DFT results

uncharged aqueous species [VOF(OH)2], tetrahedral configuration, multiplicity 1; B3LYP-D4/C-PCM with 12 explicit outer waters (remark: a species often fell apart among outer waters); average bond distance r(V–F): 1.779 Å; average vanadium–oxo bond length: 1.581 Å; V–O(H) bond length (avg.): 1.740 Å; number of hydrogen bonds donated to outer-sphere water molecules: 2; count of accepted hydrogen bonds from outer-sphere water: 2
aqueous species VF(H2O)5²⁺, S = 1 state in an octahedral environment; B3LYP-D4/C-PCM with 12 explicit outer waters; average bond distance r(V–F): 1.853 Å; mean V–O(H2O) bond length: 2.050 Å; number of hydrogen bonds donated to outer-sphere water molecules: 10; count of accepted hydrogen bonds from outer-sphere water: 1
[VOF3(OH)(H2O)]⁻(aq), singlet state, octahedral geometry; B3LYP-D4/C-PCM with 12 explicit outer waters; average bond distance r(V–F): 1.866 Å; average vanadium–oxo bond length: 1.570 Å; V–O(H) bond length (avg.): 1.797 Å; mean V–O(H2O) bond length: 2.555 Å; number of hydrogen bonds donated to outer-sphere water molecules: 3; count of accepted hydrogen bonds from outer-sphere water: 7